Calculated properties

Task: estimate the r²SCAN+rVV10 result for melt-quenched amorphous (SiO₂)₀.₆₆(GeO₂)₀.₃₄ (remark: a learned potential made the glass).
Answer: density (d) 2.751 g cm⁻³, Young modulus 60.867 GPa, ⟨CN_cation⟩ 4.005, average bond length 1.664 Å and formation energy per atom -2.535 eV atom⁻¹

Q: What does r²SCAN+rVV10 give for La$_2$O$_3$-MgO glass (molar ratio 65.3:34.7) (remark: a learned potential made the glass)?
A: The density (d) is 5.817 g cm⁻³, the Young modulus is 78.153 GPa, the ⟨CN_cation⟩ is 5.910, the average bond length is 2.381 Å and the formation energy per atom is -3.480 eV atom⁻¹.

Q: What does r²SCAN+rVV10 give for melt-quenched amorphous (Al₂O₃)₀.₄₀₂(Lu₂O₃)₀.₂₀₅(HfO₂)₀.₂₉₁(Sc₂O₃)₀.₁₀₃ (remark: a learned potential made the glass)?
A: The density (d) is 6.247 g cm⁻³, the Young modulus is 142.662 GPa, the ⟨CN_cation⟩ is 5.498, the average bond length is 2.038 Å and the formation energy per atom is -3.524 eV atom⁻¹.

Q: What does r²SCAN+rVV10 give for amorphous Sn58Al21In21 oxide (remark: a learned potential made the glass)?
A: The density (d) is 6.003 g cm⁻³, the Young modulus is 128.951 GPa, the ⟨CN_cation⟩ is 5.550, the average bond length is 2.044 Å and the formation energy per atom is -2.022 eV atom⁻¹.